compound  symmetry  system  theory  remark  result
Sn$_2$TeSe$_6$  -  neutral antisite Te on the Sn sublattice (TeSn) in a sheet, 27-atom cell, from the pure elements  DFT (LDA)  doubtful: it includes the strain energy of another functional's geometry  formation energy 1.06 eV
(001)-oriented PdCuSn surface  I4/mmm  20.3 Å film  DFT (PBEsol)  -  work function 4.58 eV
K$_2$H$_2$AlOF$_5$  Cmcm  -  hybrid DFT (HSE06)  -  calculated widest gap near the Fermi level 8.064 eV; calculated gap between filled and empty levels 8.064 eV
LaInZnTeSe$_2$  Pm  -  mBJ  -  hole mass (harmonic mean over directions) 0.554 m_e
Sc$_4$Pd$_3$In  R$\bar{3}$m  neutral Pd monovacancy (VPd) (14-fold site), 32-atom cell  DFT (r2SCAN)  -  mean outward shift of the defect site's first shell of neighbours -0.004 Å; largest shift of a host atom 0.094 Å
MnPdCo$_6$  P$\bar{6}$m2  -  DFT (PBEsol)  -  formation energy 0.11 eV/atom
La2Cu5PdNi4  Cmmm  -  MACE-MPA-0 (machine-learned potential)  -  volume 15.6 Å³/atom
Ru$_2$CoCu$_4$Al  R3m  Pb replacing Al (PbAl), 1 in 4  DFT (r2SCAN)  -  density of states within about 0.4 eV of the Fermi level 0.543 states/eV per atom; spin polarisation near the Fermi level -8.05 %; net spin moment of the cell 13.97 μB; largest spin moment on one atom 2.143 μB
(100)-oriented LaPtAlSi$_2$ surface  I4mm  6.5 Å film  HISS  doubtful: it includes the strain energy of another functional's geometry  surface energy 1.19 J/m2
La$_2$AgZn$_4$Ge$_3$  P$\bar{4}$m2  -  DFT (PBEsol)  -  density of states within about 0.4 eV of the Fermi level 0.302 states/eV per atom
LaPrAg2O5  Cm  -  r²SCAN+SOC  -  density of states within about 0.4 eV of the Fermi level 0.330 states/eV per atom; largest spin moment on one atom 1.486 μB; largest orbital moment on one atom, in size 0.374 μB
TiVAl2  I4/mmm  -  hybrid DFT (HSE06)  doubtful: it includes the strain energy of another functional's geometry  formation energy -0.40 eV/atom
Hf3Sc3Ru4Ga2  I4/mmm  -  DFT (PBEsol)  -  density of states within about 0.4 eV of the Fermi level 0.333 states/eV per atom; shear modulus (Hill average) 77.52 GPa; Young's modulus (Hill average) 198.6 GPa; highest zone-centre vibration of the computed cell 286.2 cm⁻¹; energy of mixing from Sc3Ru2Ga and Hf3Ru2Ga in the P4/mmm structure -51.86 meV/atom; Poisson's ratio (Hill average) 0.281
Y$_3$Fe$_8$Ni  R$\bar{3}$m  neutral antisite Ni on the Fe sublattice (NiFe) (7-fold site), 36-atom cell  HISS  doubtful: the cells may be in different spin or electronic states, so their differences needn't come from the stated change  density of states within about 0.4 eV of the Fermi level 0.337 states/eV per atom; spin polarisation near the Fermi level -11.26 %; net spin moment of the cell 56.8 μB
Cd3ZnTe3Se  Cm  -  PET-OMat-S (machine-learned potential)  -  bulk modulus 38 GPa
In$_3$GaAs$_3$Sb  P1  neutral antisite In on the Sb sublattice (InSb), 32-atom cell, from the pure elements  DFT (PBEsol)  -  formation energy 1.27 eV